Calculated properties

At the r2SCAN meta-GGA level, V4SiTe8 (space group F-43m) shows a magnetization M of 0.60 μB per atom.